Formula & Symmetry & System & Functional & Theoretical band-gap energy [eV] & measured \\
\hline
C4Si3Ta & Pm, #6 & - & DFT-r2SCAN & 0.00 & - \\
NbO4Ti & P21, #4 & - & HSE03 & 0.00 & - \\
Pb3ZrTi2O9 & P4mm & +1% biaxial strain in the (001) plane & DFT-HSE06 & 2.91 & - \\
SrMgS2 & R-3m & +2% uniaxial strain along [11-20] & GW (G0W0 from PBE) & 3.99 & - \\
4H-silicon carbide & P63mc, #186 & -2% strain applied along the [0001] axis & GW (G0W0 from PBE) & 3.05 & unstrained SiC (4H, P63mc): band gap = 3.3 eV (indirect) \\
w-boron nitride & P63mc, #186 & biaxial ε∥ = +1%, (0001) plane & DFT-PBE & 5.35 & unstrained BN (hexagonal (α-BN), P63/mmc): band gap = 6.0 eV (approximate) \\
AsCd2I & P-6m2, #187 & under 1 GPa pressure & LAK & 0.00 & - \\
BaPbSn2O6 & Amm2 & -1.5% biaxial strain in the (100) plane & DFT-r2SCAN & 2.04 & - \\
hexagonal silver oxide & - & +2% strain applied along the [11-20] axis & PBE+D4 & 0.00 & unstrained Ag2O (Pn-3m): band gap = 1.2 eV (approximate value) \\
O4SiSn & C2, #5 & +2.4% biaxial strain parallel to (010), zero out-of-plane strain & HSE06@PBE & 4.03 & - \\
BrNiS & - & isolated sheet & DFT-HSE06 & 0.00 & - \\
AlBN2 & Pmmn & at 4 GPa & PBE0@PBE & 5.30 & - \\